single Cs atom on freestanding h-BN monolayer with a 21.8° tilt grain boundary of pentagon-heptagon (5-7) pairs containing N-N bonds, at the transition state for passing through by r²SCAN+rVV10 -> deformation energy of the sheet 10.71 eV
one Pb atom on free-standing monolayer 1H-MoTe2 with one Te vacancy in the upper face, at the transition state for passing through by r²SCAN+rVV10 -> deformation energy of the sheet 6.26 eV